Simulation summary

| Crystal | Case | Theory | Remark | Result |
|---|---|---|---|---|
| Si–O bond cleavage in Si(OH)2F-OH via acid hydrolysis with H3O⁺ in water | 3 further explicit waters, etchant at 1 mol/L, associative path | DLPNO-CCSD(T)/CBS//B3LYP-D4 plus ωB97M-V/SMD solvation | this method missed its lab check; probably too high, as the hydronium must stay beside the bond | Gibbs energy of the reactant complex relative to the separated reactants (25 °C) 31.8 kJ/mol; Gibbs energy of the first intermediate relative to the separated reactants (adduct, 25 °C) 67.3 kJ/mol; Gibbs energy of the second intermediate relative to the separated reactants (adduct, 25 °C) 64.0 kJ/mol; Gibbs energy of the third intermediate relative to the separated reactants (adduct, 25 °C) 66.3 kJ/mol; Gibbs energy of the fourth transition state relative to the separated reactants (Si-O breaks, 25 °C) 68.2 kJ/mol; Gibbs energy of the product complex relative to the separated reactants (25 °C) 29.8 kJ/mol |
| the aqueous cleavage of the Si-Si bond of SiH2-SiH2 in the ring SiH2(SiH2)4 (a cluster model of amorphous silicon) by HF | 3 further explicit waters, etchant at 1 mol/L, direct path with no adduct | LC-ωPBE-D3(BJ)/SMD//B3LYP-D4 | this method missed its lab check | Gibbs energy of the reactant complex relative to the separated reactants (25 °C) 25.9 kJ/mol; Gibbs energy of the transition state relative to the separated reactants (Si-F forms, Si-Si breaks and 4 H transfers, 25 °C) 118.1 kJ/mol; Gibbs energy of the product complex relative to the separated reactants (25 °C) -46.1 kJ/mol |
| Si–Ge bond cleavage in Si(GeH3)2(OH)-GeH3 (SiGe cluster model) by OH⁻ and N(CH3)4⁺ in aqueous solution | 3 further explicit waters, etchant at 1 mol/L, its parts already together, associative path | r²SCAN-D4/SMD//B3LYP-D4 | this method missed its lab check | Gibbs energy of the reactant complex relative to the separated reactants (25 °C) -23.8 kJ/mol; Gibbs energy of the first transition state relative to the separated reactants (Si-O forms, 25 °C) 32.7 kJ/mol; Gibbs energy of the first intermediate relative to the separated reactants (adduct, 25 °C) 2.0 kJ/mol; Gibbs energy of the second intermediate relative to the separated reactants (with the bond broken and a new group on the center, 25 °C) -24.6 kJ/mol; Gibbs energy of the third transition state relative to the separated reactants (H transfer, 25 °C) -21.3 kJ/mol; Gibbs energy of the product complex relative to the separated reactants (25 °C) -86.7 kJ/mol |
| F⁻/NH4⁺ attack on the Si–O bond of Si(NH2)3–OSiH3 (SiON cluster model) in water | 3 further explicit waters, etchant at 1 mol/L, its parts already together, associative path | LC-ωPBE-D3(BJ)/SMD//B3LYP-D4 | this method missed its lab check | Gibbs energy of the reactant complex relative to the separated reactants (25 °C) 32.5 kJ/mol; Gibbs energy of the first transition state relative to the separated reactants (Si-O forms and H transfer, 25 °C) 54.3 kJ/mol; Gibbs energy of the first intermediate relative to the separated reactants (adduct, 25 °C) -4.1 kJ/mol; Gibbs energy of the second transition state relative to the separated reactants (H transfer, 25 °C) 6.9 kJ/mol; Gibbs energy of the second intermediate relative to the separated reactants (adduct, 25 °C) -23.1 kJ/mol; Gibbs energy of the third transition state relative to the separated reactants (Si-F forms, 25 °C) 25.2 kJ/mol |
| the aqueous cleavage of the Sn-O bond of SnF3-OSn(OH)3 (a cluster model of SnO2) by H3PO4 | 3 further explicit waters, etchant at 1 mol/L, a path on which the metal first binds the new group | PBE0-D3(BJ)/SMD//B3LYP-D4 | this method missed its lab check; includes the metal's uptake of water; the metal may hold too few waters; forms with a further bridge, which can be much lower, were left out | Gibbs energy of the reactant complex relative to the separated reactants (25 °C) -134.8 kJ/mol; Gibbs energy of the intermediate relative to the separated reactants (with the bond whole and a new group other than water on the metal, 25 °C) -165.8 kJ/mol; Gibbs energy of the product complex relative to the separated reactants (25 °C) -138.9 kJ/mol |
| the aqueous cleavage of the Sn-O bond of Sn(OH)3-OIn(OH)2(H2O) (a cluster model of an oxide of In, Ga, Zn or Sn, such as IGZO or ITO) by HF2⁻ | 3 further explicit waters, etchant at 1 mol/L, a path on which the metal first binds the new group | ωB97M-V/SMD//B3LYP-D4 | this method missed its lab check; includes the metal's uptake of water; the metal may hold too few waters; forms with a further bridge, which can be much lower, were left out | Gibbs energy of the reactant complex relative to the separated reactants (25 °C) -87.0 kJ/mol; Gibbs energy of the first transition state relative to the separated reactants (Sn-F forms, 25 °C) -65.7 kJ/mol; Gibbs energy of the first intermediate relative to the separated reactants (with the bond whole and a new group other than water on the metal, 25 °C) -125.9 kJ/mol; Gibbs energy of the second transition state relative to the separated reactants (Sn-F forms, 25 °C) -86.5 kJ/mol; Gibbs energy of the second intermediate relative to the separated reactants (with the bond whole and a new group other than water on the metal, 25 °C) -147.1 kJ/mol |
| Ta–O bond cleavage in TaO(OH)2-OTaO(OH)2 (a cluster model of Ta2O5) by F⁻ in aqueous solution | 3 further explicit waters, etchant at 1 mol/L, a path on which the metal first binds the new group | PBE0-D3(BJ)/SMD//B3LYP-D4 | this method missed its lab check; includes the metal's uptake of water; the metal may hold too few waters; forms with a further bridge, which can be much lower, were left out | Gibbs energy of the reactant complex relative to the separated reactants (25 °C) -47.2 kJ/mol; Gibbs energy of the first transition state relative to the separated reactants (Ta-F forms, 25 °C) -36.5 kJ/mol; Gibbs energy of the intermediate relative to the separated reactants (with the bond whole and a new group other than water on the metal, 25 °C) -88.0 kJ/mol; Gibbs energy of the second transition state relative to the separated reactants (Ta-O breaks, 25 °C) -31.5 kJ/mol |
| aqueous cleavage of the Si-O bond of Si(OH)2-O in the ring Si(OH)2O(SiH2O)4 (a cluster model of SiO2) by H2PO4⁻ | 3 further explicit waters, etchant at 1 mol/L, associative path | PBE0-D3(BJ)/SMD//B3LYP-D4 | this method missed its lab check | Gibbs energy of the reactant complex relative to the separated reactants (25 °C) 0.5 kJ/mol; Gibbs energy of the first transition state relative to the separated reactants (Si-O forms, 25 °C) 34.2 kJ/mol; Gibbs energy of the intermediate relative to the separated reactants (adduct, 25 °C) 28.3 kJ/mol; Gibbs energy of the second transition state relative to the separated reactants (Si-O breaks and H transfer, 25 °C) 49.8 kJ/mol; Gibbs energy of the product complex relative to the separated reactants (25 °C) -3.4 kJ/mol |
| Si–N bond cleavage in SiF3-N(CH3)SiH3 (a cluster model of SiCN) by F⁻ in aqueous solution | 3 further explicit waters, etchant at 1 mol/L, associative path | ωB97M-V/C-PCM//B3LYP-D4 | this method missed its lab check | Gibbs energy of the reactant complex relative to the separated reactants (25 °C) 39.2 kJ/mol; Gibbs energy of the first intermediate relative to the separated reactants (adduct, 25 °C) -25.1 kJ/mol; Gibbs energy of the second transition state relative to the separated reactants (Si-O forms, 25 °C) 2.9 kJ/mol; Gibbs energy of the second intermediate relative to the separated reactants (adduct, 25 °C) -0.5 kJ/mol; Gibbs energy of the third transition state relative to the separated reactants (2 H transfers, 25 °C) 11.0 kJ/mol; Gibbs energy of the third intermediate relative to the separated reactants (adduct, 25 °C) -54.7 kJ/mol |
| the aqueous oxidation of the Ge-Ge bond of GeH2(GeH3)-GeH3 (a cluster model of germanium) by HO2⁻ | 1 further explicit water, etchant at 1 mol/L, one-step oxidation | PBE0-D3(BJ)/SMD//B3LYP-D4 | this method missed its lab check; with so few waters the separated reactants lie too high, so the etchant seems too reactive | Gibbs energy of the reactant complex relative to the separated reactants (25 °C) 27.2 kJ/mol; Gibbs energy of the transition state relative to the separated reactants (2 Ge-O bonds form, Ge-Ge breaks and O-O breaks, 25 °C) 98.6 kJ/mol; Gibbs energy of the product complex relative to the separated reactants (25 °C) -307.7 kJ/mol |
| aqueous-phase scission of the zirconium–oxygen bond in Zr(OH)3-OZr(OH)3 (a molecular model for ZrO2) by H3PO4 | 2 further explicit waters, etchant at 1 mol/L, a path on which the metal first binds the new group | ωB97M-V/C-PCM//B3LYP-D4 | this method missed its lab check; includes the metal's uptake of water; the metal may hold too few waters; forms with a further bridge, which can be much lower, were left out | Gibbs energy of the reactant complex relative to the separated reactants (25 °C) -76.1 kJ/mol; Gibbs energy of the first transition state relative to the separated reactants (Zr-O forms, 25 °C) -96.9 kJ/mol; Gibbs energy of the first intermediate relative to the separated reactants (with the bond whole and a new group other than water on the metal, 25 °C) -133.5 kJ/mol; Gibbs energy of the second transition state relative to the separated reactants (H transfer, 25 °C) -114.1 kJ/mol; Gibbs energy of the second intermediate relative to the separated reactants (with the bond whole and a new group other than water on the metal, 25 °C) -126.7 kJ/mol; Gibbs energy of the third transition state relative to the separated reactants (Zr-O forms, 25 °C) -143.7 kJ/mol |
| low-k OSG Si-O scission by HF2⁻(aq) with NH4⁺(aq) (cluster model Si(CH3)(OH)2-OSi(OH)3) | 3 further explicit waters, etchant at 1 mol/L, its parts already together, associative path | PBE0-D3(BJ)/SMD//B3LYP-D4 | this method missed its lab check | Gibbs energy of the reactant complex relative to the separated reactants (25 °C) -6.5 kJ/mol; Gibbs energy of the first transition state relative to the separated reactants (Si-F forms and 2 H transfers, 25 °C) 53.5 kJ/mol; Gibbs energy of the first intermediate relative to the separated reactants (adduct, 25 °C) 29.9 kJ/mol; Gibbs energy of the second transition state relative to the separated reactants (H transfer, 25 °C) 45.7 kJ/mol; Gibbs energy of the second intermediate relative to the separated reactants (adduct, 25 °C) 38.8 kJ/mol; Gibbs energy of the third transition state relative to the separated reactants (H transfer, 25 °C) 47.6 kJ/mol |
| aqueous-phase scission of the hafnium–oxygen bond in Hf(OH)3-OHf(OH)3 (a molecular model for HfO2) by HF | 4 further explicit waters, etchant at 1 mol/L, a path on which the metal first binds the new group | ωB97M-V/C-PCM//B3LYP-D4 | this method missed its lab check; includes the metal's uptake of water; the metal may hold too few waters; forms with a further bridge, which can be much lower, were left out | Gibbs energy of the reactant complex relative to the separated reactants (25 °C) -159.8 kJ/mol; Gibbs energy of the first transition state relative to the separated reactants (Hf-F forms, 25 °C) -109.8 kJ/mol; Gibbs energy of the first intermediate relative to the separated reactants (with the bond whole and a new group other than water on the metal, 25 °C) -209.9 kJ/mol; Gibbs energy of the second transition state relative to the separated reactants (2 H transfers, 25 °C) -147.5 kJ/mol; Gibbs energy of the second intermediate relative to the separated reactants (with the bond whole and a new group other than water on the metal, 25 °C) -148.1 kJ/mol; Gibbs energy of the third transition state relative to the separated reactants (Hf-O breaks, 25 °C) -142.2 kJ/mol |
| H3O⁺-promoted acid hydrolysis of the Si–N bond at the SiF2-NH unit of the silicon nitride model ring SiF2NH(SiH2NH)3 in water | 3 further explicit waters, etchant at 1 mol/L, associative path | r²SCAN-D4/SMD//B3LYP-D4 | this method missed its lab check | Gibbs energy of the reactant complex relative to the separated reactants (25 °C) 34.5 kJ/mol; Gibbs energy of the first transition state relative to the separated reactants (Si-O forms, 25 °C) 53.2 kJ/mol; Gibbs energy of the first intermediate relative to the separated reactants (adduct, 25 °C) 13.0 kJ/mol; Gibbs energy of the second intermediate relative to the separated reactants (adduct, 25 °C) 10.3 kJ/mol; Gibbs energy of the third transition state relative to the separated reactants (Si-N breaks, 25 °C) 24.4 kJ/mol; Gibbs energy of the product complex relative to the separated reactants (25 °C) -50.9 kJ/mol |
| the aqueous oxidation of the Si-H bond of Si(OSiH3)3-H (a cluster model of silicon's native oxide) by H2SO5 | 3 further explicit waters, etchant at 1 mol/L, its parts already together, multistep oxidation | ωB97M-V/SMD//B3LYP-D4 | this method missed its lab check | Gibbs energy of the reactant complex relative to the separated reactants (25 °C) 34.9 kJ/mol; Gibbs energy of the intermediate relative to the separated reactants (adduct, 25 °C) 82.4 kJ/mol; Gibbs energy of the second transition state relative to the separated reactants (H-O forms, Si-H breaks, O-O breaks and 2 H transfers, 25 °C) 126.8 kJ/mol; Gibbs energy of the product complex relative to the separated reactants (25 °C) -433.9 kJ/mol |
| rupture of the Si–Cl bond of the post-halogen-etch silicon model cluster Si(SiH3)3–Cl by HF(aq) | 2 further explicit waters, etchant at 1 mol/L, associative path | ωB97M-V/C-PCM//B3LYP-D4 | this method missed its lab check | Gibbs energy of the reactant complex relative to the separated reactants (25 °C) 35.1 kJ/mol; Gibbs energy of the first transition state relative to the separated reactants (Si-F forms and H transfer, 25 °C) 43.7 kJ/mol; Gibbs energy of the intermediate relative to the separated reactants (adduct, 25 °C) 40.7 kJ/mol; Gibbs energy of the second transition state relative to the separated reactants (Si-Cl breaks and H transfer, 25 °C) 75.8 kJ/mol; Gibbs energy of the product complex relative to the separated reactants (25 °C) 22.3 kJ/mol |
| Si–H oxidation in SiH(GeH3)2–H (SiGe model cluster) by ClO⁻(aq) | 3 further explicit waters, etchant at 1 mol/L, multistep oxidation | ωB97M-V/SMD//B3LYP-D4 | this method missed its lab check | Gibbs energy of the reactant complex relative to the separated reactants (25 °C) 32.4 kJ/mol; Gibbs energy of the first transition state relative to the separated reactants (Si-O forms, 25 °C) 47.1 kJ/mol; Gibbs energy of the intermediate relative to the separated reactants (adduct, 25 °C) 41.2 kJ/mol; Gibbs energy of the second transition state relative to the separated reactants (H-O forms, Si-H breaks and O-Cl breaks, 25 °C) 100.4 kJ/mol; Gibbs energy of the product complex relative to the separated reactants (25 °C) -367.0 kJ/mol |
| Sn-N bond breaking by aqueous HF etchant on surface-oxidized Sn nitride (surface cluster model SnF3-NHSn(OH)3) | 3 further explicit waters, etchant at 1 mol/L, a path on which the metal first binds the new group | PBE0-D3(BJ)/SMD//B3LYP-D4 | this method missed its lab check; includes the metal's uptake of water; the metal may hold too few waters; forms with a further bridge, which can be much lower, were left out | Gibbs energy of the reactant complex relative to the separated reactants (25 °C) -143.6 kJ/mol; Gibbs energy of the first transition state relative to the separated reactants (Sn-F forms and 2 H transfers, 25 °C) -83.1 kJ/mol; Gibbs energy of the intermediate relative to the separated reactants (with the bond whole and a new group other than water on the metal, 25 °C) -174.4 kJ/mol; Gibbs energy of the product complex relative to the separated reactants (25 °C) -186.0 kJ/mol |
| the aqueous cleavage of the Nb-N bond of NbO(OH)2-NHNbO(OH)2 (a cluster model of the oxidised surface of a nitride of Nb) by HF with H3O⁺ | 3 further explicit waters, etchant at 1 mol/L, its parts already together, a path on which the metal first binds the new group | ωB97M-V/C-PCM//B3LYP-D4 | this method missed its lab check; includes the metal's uptake of water; the metal may hold too few waters; forms with a further bridge, which can be much lower, were left out | Gibbs energy of the reactant complex relative to the separated reactants (25 °C) -110.3 kJ/mol; Gibbs energy of the first transition state relative to the separated reactants (Nb-F forms and H transfer, 25 °C) -96.2 kJ/mol; Gibbs energy of the intermediate relative to the separated reactants (with the bond whole and a new group other than water on the metal, 25 °C) -162.3 kJ/mol; Gibbs energy of the second transition state relative to the separated reactants (Nb-N breaks, 25 °C) -132.5 kJ/mol; Gibbs energy of the product complex relative to the separated reactants (25 °C) -229.8 kJ/mol |
| aqueous acid attack by H3O⁺ on cluster-modeled ScN (ScCl2(H2O)-NHSc(OH)2(H2O)) with hydrolytic Sc-N bond rupture | 3 further explicit waters, etchant at 1 mol/L, hydrolysis | ωB97M-V/SMD//B3LYP-D4 | this method missed its lab check; includes the metal's uptake of water; the metal may hold too few waters; forms with a further bridge, which can be much lower, were left out | Gibbs energy of the reactant complex relative to the separated reactants (25 °C) -141.4 kJ/mol; Gibbs energy of the transition state relative to the separated reactants (Sc-N breaks and 2 H transfers, 25 °C) -74.1 kJ/mol; Gibbs energy of the product complex relative to the separated reactants (25 °C) -179.0 kJ/mol |
| bond-breaking attack by aqueous H2O2, whose O–O bond stays intact, on the In–O bond of the In-silicate model cluster In(OH)2(H2O)–OSi(OH)3 | 3 further explicit waters, etchant at 1 mol/L, a path on which the metal first binds the new group | ωB97M-V/SMD//B3LYP-D4 | this method missed its lab check; includes the metal's uptake of water; the metal may hold too few waters; forms with a further bridge, which can be much lower, were left out | Gibbs energy of the reactant complex relative to the separated reactants (25 °C) -34.4 kJ/mol; Gibbs energy of the first transition state relative to the separated reactants (In-O forms, 25 °C) -11.1 kJ/mol; Gibbs energy of the first intermediate relative to the separated reactants (with the bond whole and a new group other than water on the metal, 25 °C) -15.7 kJ/mol; Gibbs energy of the second transition state relative to the separated reactants (2 H transfers, 25 °C) -6.6 kJ/mol; Gibbs energy of the second intermediate relative to the separated reactants (with the bond whole and a new group other than water on the metal, 25 °C) -26.4 kJ/mol; Gibbs energy of the third transition state relative to the separated reactants (2 H transfers, 25 °C) 2.7 kJ/mol |
| aqueous-phase scission of the silicon–oxygen bond in Si(OH)F2-OSiH3 (a molecular model for SiO2) by H3PO4 | 6 further explicit waters, etchant at 1 mol/L, associative path | r²SCAN-D4/SMD//B3LYP-D4 | this method missed its lab check | Gibbs energy of the reactant complex relative to the separated reactants (25 °C) 10.4 kJ/mol; Gibbs energy of the first transition state relative to the separated reactants (Si-O forms, 25 °C) 26.9 kJ/mol; Gibbs energy of the first intermediate relative to the separated reactants (adduct, 25 °C) 18.0 kJ/mol; Gibbs energy of the second intermediate relative to the separated reactants (adduct, 25 °C) 48.5 kJ/mol; Gibbs energy of the product complex relative to the separated reactants (25 °C) 24.1 kJ/mol |
| wet-etch step in which aqueous OH⁻ breaks the Ge-O bond of the SiGe oxide model Ge(OH)3-OSiH3 | no further explicit waters, etchant at 1 mol/L, associative path | r²SCAN-D4/SMD//B3LYP-D4 | this method missed its lab check; with so few waters the separated reactants lie too high, so the etchant seems too reactive | Gibbs energy of the reactant complex relative to the separated reactants (25 °C) -62.4 kJ/mol; Gibbs energy of the first transition state relative to the separated reactants (Ge-O forms and H transfer, 25 °C) -19.9 kJ/mol; Gibbs energy of the intermediate relative to the separated reactants (adduct, 25 °C) -85.5 kJ/mol; Gibbs energy of the second transition state relative to the separated reactants (Ge-O breaks, 25 °C) -49.7 kJ/mol; Gibbs energy of the product complex relative to the separated reactants (25 °C) -64.4 kJ/mol |
| cleavage of the Si–Si bond in the Si cluster model Si(OH)3-SiH2F by aqueous OH⁻ | 3 further explicit waters, etchant at 1 mol/L, associative path | PBE0-D3(BJ)/SMD//B3LYP-D4 | this method missed its lab check | Gibbs energy of the reactant complex relative to the separated reactants (25 °C) -22.8 kJ/mol; Gibbs energy of the first transition state relative to the separated reactants (Si-O forms and H transfer, 25 °C) 30.6 kJ/mol; Gibbs energy of the first intermediate relative to the separated reactants (adduct, 25 °C) 8.1 kJ/mol; Gibbs energy of the second transition state relative to the separated reactants (Si-Si breaks, 25 °C) 27.2 kJ/mol; Gibbs energy of the second intermediate relative to the separated reactants (with the bond broken and a new group on the center, 25 °C) -21.8 kJ/mol; Gibbs energy of the third transition state relative to the separated reactants (H transfer, 25 °C) -20.9 kJ/mol |